Calculated properties

Formula & Case & Method & Remark & Removal energy (at the easiest site found, with any ligands taken from the surface) [eV] \\
\hline
4H-SiC(11-20), clean before adsorbing 7.5 H nm⁻² & removal of one surface atom as CH4(g), 1.07 nm² slab cell & HSE06//r²SCAN+rVV10 & not checked against measurements; an upper bound & 4.67 \\
O adsorbed at 0.8 per nm² on H-terminated Ge(111) (one H on each top Ge) & removal of one surface atom as GeO(g), 1.25 nm² slab cell & r²SCAN+rVV10 & not checked against measurements; an upper bound & 4.24 \\